{"formula": "rhombohedral Be3ZnTeS3", "sg": "#160", "xc": "B1WC", "calculated band gap [eV]": 2.39}